Computed values

[r2SCAN] tetragonal Ta2Pd5RuSi4 (I4/mmm) (remark: doubtful: the cell and its end members may not have kept one structure): energy of mixing from TaRu3Si2 and TaPd3Si2 in the P4/mmm structure = 23.71 meV/atom